## Ag3CuAl3 (I4mm), (110) surface, 8.4 Å film
r2SCAN meta-GGA results
remark: doubtful: the k-mesh, or the interpolation on it, may be too coarse
WF: 4.46 eV

## Mg2TiIr5B2 (P4/mbm), niobium on the titanium site (Nb_Ti), site fraction 1/4
DFT (PBEsol) results
near-Fermi-level density of states (DOS, window half-width ≈ 0.4 eV): 0.214 states/eV per atom

## Y2Sb (P4/nmm), (001) facet, 8.4 Å thin film
r2SCAN meta-GGA results
WF: 2.43 eV

## NbGe (P213), (001) facet, 15.3 Å thin film
HISS results
computed VBM–CBM gap: 0.00 eV

## alpha-quartz GeO2 (P3121), vanadium on the germanium site, site fraction 1/9
vdW-DF-cx results
net spin magnetic moment per cell: 0.999 μB
largest on-site spin moment: 0.873 μB

## rock-salt GaTe (Fm-3m), (110) surface, 4.1 Å film
DFT-LDA results
WF: 5.06 eV

## ZrFe2 (I41/amd), titanium on the zirconium site (Ti_Zr), -1.5% (001) epitaxial strain, dopant fraction 1/8
DFT (PBEsol) results
remark: doubtful
near-Fermi-level density of states (DOS, window half-width ≈ 0.4 eV): 1.011 states/eV per atom
spin polarization ratio near the Fermi energy: -17.08 %
net spin magnetic moment per cell: 22.8 μB
largest on-site spin moment: 1.698 μB

## LaZn2GaGe (P4/nmm), neutral Ga vacancy, 40-atom cell
r2SCAN+D3(BJ)-ATM+SOC results
near-Fermi-level density of states (DOS, window half-width ≈ 0.4 eV): 0.242 states/eV per atom

## NiSiSe (Pca21)
GW (G0W0@r2SCAN) results
computed E_g (direct): 1.015 eV

## Pd2AgTe4 (I41/amd)
SOGGA results
near-Fermi-level density of states (DOS, window half-width ≈ 0.4 eV): 0.577 states/eV per atom

## MgCdSSe (Cm), neutral Mg vacancy (next to 1 S and 3 Se), 36-atom cell
DFT (PBEsol) results
remark: doubtful: the moment doesn't fit the electron count, so bands are partly filled on this k-mesh
net spin magnetic moment per cell: 1.706 μB
largest on-site spin moment: 0.278 μB

## La2Ag2Al3 (C2/m), nickel on the aluminum site (Ni_Al) (5-fold site), site fraction 1/12
HSE12s results
near-Fermi-level density of states (DOS, window half-width ≈ 0.4 eV): 0.536 states/eV per atom